{"formula": "NbWIr6", "sg": "P-6m2", "xc": "r2SCAN", "near-Fermi-level density of states (DOS, window half-width ≈ 0.2 eV) [states/eV per atom]": 0.435}